HSE gives orthorhombic Li3Cl2At [Imm2] (remark: without LO-TO splitting) a top optical phonon of 371 cm⁻¹.

HSE predicts that tetragonal Cu2Mg2Ba [I4/mmm] (uniaxial strain ε = +0.75% along [001]) (remark: without LO-TO splitting) has a top optical phonon of 223 cm⁻¹.

r²SCAN gives orthorhombic MoHf2N3 [Immm] (remark: without LO-TO splitting) a top optical phonon of 563 cm⁻¹.

GGA-PBEsol predicts that Mg2Ag6B [Fm-3m] (remark: without LO-TO splitting) has a top optical phonon of 510 cm⁻¹.